Calculated properties

GGA-PBEsol gives NaLiBaCa$_{5}$N$_{2}$ (Amm2, no. 38) an average distance from Ca to its 2 nearest neighbors of 2.376 Å.